DFT results

At the r2SCAN level, a Rh(Pt) center in PtAl2 (space group Fm-3m) shows a Rh Bader charge of -3.97 e, a Rh magnetic moment of 0 μB, a relaxation volume ΔV_rel of -1.8 Å^3 and a minimum Rh-Al distance of 2.52 Å.
According to r2SCAN, rhodium interstitial in amorphous In2O3 (total cell charge -1, mean over cells of the lowest-energy site) (remark: a learned potential made the glass) has a q_Bader(Rh) of 0.46 e and a total magnetic moment of 0.0 μB.
At the r2SCAN level, an extra Rh atom in amorphous Al2SiO5 (charge +2, mean over cells' lowest sites) (remark: a learned potential made the glass) shows a q_Bader(Rh) of 1.06 e and a total magnetic moment of 1 μB.
According to r²SCAN on r²SCAN+rVV10 geometries, a surface Rh atom (bonded to 9 Rh, and to 2 C of the adsorbate; 0.2 Å above the adsorbate-free surface's top heavy atom) beside intact adsorbed dicobalt hexacarbonyl tert-butylacetylene on uncovered (111) face of rhodium (areal coverage of 1.01 per square nanometer) (remark: partly dissociated, with a bond stretched by over 18%; at best metastable, as a reacted form is lower) has a Bader atomic charge q(Rh) in the electronic ground state of 0.08 e and a final-state Bader charge of Rh, including the core-hole charge of -0.04 e.